LaF3(0001) surface, reaction La* + 3 F* + Sn(acac)2(g) → La vacancy + LaF2(acac)(g) + SnF(acac)(g) at a top La atom (originally bonded to 9 F), 1.33 nm² cell by HSE06-D3(BJ)//r2SCAN+rVV10 (remark: r2SCAN+rVV10 missed its lab check on which materials etch) -> ΔE_overall per atom removed 5.15 eV
pair of neutral Kr and Rb atoms in vacuum, lowest electronic state found, relative to the separate atoms by scalar-relativistic ωB97M-V (remark: not checked against measurements) -> V(r = 3.5 Å) 0.072 eV, V(r = 3.75 Å) 0.042 eV
adatom of H on free-standing monolayer WSe2 (2H) under 2% biaxial tension by HSE06 (remark: the same atoms are lower as another defect; not checked against measurements) -> binding energy of the free neutral atom to the sheet (positive if bound) 0.29 eV
few-layer WS2 (N = 4, stacking order AbA BcB CbC AcA), sites lettered from the bottom, anions in capitals by r2SCAN+rVV10 (remark: not checked against measurements) -> electrostatic potential offset of layer 2 relative to layer 1 (averaged over each layer's atoms, layers labelled from the bottom) -46.8 mV, interlayer electron transfer from layer 1 up to layer 2 1.61 ×10¹² cm⁻², electrostatic potential offset of layer 3 relative to layer 2 (averaged over each layer's atoms, layers labelled from the bottom) 0.0 mV, interlayer electron transfer from layer 2 up to layer 3 0.00 ×10¹² cm⁻², electrostatic potential offset of layer 4 relative to layer 3 (averaged over each layer's atoms, layers labelled from the bottom) 46.8 mV, interlayer electron transfer from layer 3 up to layer 4 -1.61 ×10¹² cm⁻²
Si0.5Ge0.5(100)-(2×1), with one H on each dimer atom, reaction Si-H* + Ti(OiPr)4 → Si-Ti(OiPr)3* + iPrOH (ligand exchange on a hydrogen-ended surface), 1.22 nm² cell by rev-vdW-DF2//r2SCAN+rVV10 (remark: not checked against measurements; one random arrangement of the alloy) -> ΔE_ads before reaction (negative if bound) -0.77 eV, energy change on going from the separated reactants to the separated products 0.35 eV, ΔE_rxn from the separated reactants to the adsorbed products, prior to desorption 0.00 eV, desorption energy of the gaseous product 0.35 eV
α-quartz GeO2, point defect V(Ge), in its lowest form at each charge by r2SCAN (remark: depends on the cell's size; not checked against measurements) -> defect relaxation volume for q = 0 -4.9 Å³, slope of the defect formation energy versus biaxial strain in the (001) plane (tensile positive) for charge state 0 -94 meV/%, minimum ∂E_form/∂ε over orientations, uniaxial tension along [100] with lateral relaxation, charge state 0 -80 meV/%, dE_f/dε for uniaxial stress ∥ [100] (ε > 0 in tension, q = 0, max. over orientations) 18 meV/%
Ru(0001) (clean surface), reaction MoCl5 → MoCl4* + Cl* at a full inhibitor layer of acetylacetone (enol) (bound by Hacac → C5H7O2* + ½ H2; 2.5 per nm²), less one molecule per cell,, 1.57 nm² cell by optB88-vdW//r2SCAN+rVV10 (remark: not checked against measurements; its electronic state is in doubt) -> TS energy relative to separated reactants -4.06 eV, shift of the transition-state energy by the inhibitor, inhibited less uninhibited surface, each at its best site 0.90 eV
Al7BN8 [Cm], point defect Be(B), an ordered alloy, in the growth that favours it most, with chemical potentials relative to the elements of -1.33 eV for Be and -1.72 eV for B by r2SCAN with HSE06 band edges (remark: the host itself is unstable; the chemical potentials are unsure; not checked against measurements) -> E_form at the VBM (q = -1) 1.12 eV, ΔH_f (E_F = E_VBM + E_g/2) -1.43 eV